InAlTe2 in R3m | PET-OMAD-S (machine-learned potential) | elastic constant C44 25.36 GPa | Poisson's ratio (Hill average) 0.269 | longitudinal speed of sound in a polycrystal 3.382 km/s | transverse speed of sound in a polycrystal 1.902 km/s | elastic Debye temperature 209.3 K